DFT results

gaseous GaH2(OSiMe3)⁻, doublet, anion of: dihydrido(trimethylsiloxo)gallium; ωB97X-D3(BJ); Hirshfeld spin population on the trimethylsiloxo ligand: 0.09
gaseous ZrCl3(OSiMe3)⁺, doublet, cation of: trichloro(trimethylsiloxo)zirconium; ωB97X-D3(BJ); Hirshfeld spin population on the trimethylsiloxo ligand: 0.99